First-principles data

TaYSe₃S₃ (Pm) by r2SCAN+D3(BJ) => mixing energy relative to YTaS₆ and YTaSe₆ in the Pm structure 20.07 meV/atom